First-principles data

| Crystal | Symmetry | System | Method | Result |
|---|---|---|---|---|
| HfSi | Cmcm, #63 | (111)-oriented surface | r²SCAN | surface energy 1.60 J/m2 |
| orthorhombic AgAlO2 | - | - | r²SCAN | density 5.44 g/cm³; energy above competing phases 83 meV/atom; cohesive energy 5.13 eV/atom |
| Ga2OSc4 | Fd-3m, #227 | - | r²SCAN | volume 17.3 Å³/atom |
| InSe4Zn2 | I-4, #82 | - | r²SCAN | resistivity at 300 K of a square wire 8 nm wide in r2SCAN, with any correction for spin-orbit coupling 85.0 μΩ cm; Drude lifetime of the electrons at 300 K 10.78 fs; phonon-limited resistivity at 77 K by Ziman's formula in r2SCAN, with any correction for spin-orbit coupling 12.28 μΩ cm; plasma energy in r2SCAN 2.75 eV; rise of the phonon-limited resistivity with temperature at 300 K in r2SCAN, with any correction for spin-orbit coupling 0.347 % per K; ratio of the highest to the lowest resistivity by direction in r2SCAN, with any correction for spin-orbit coupling 1.08 |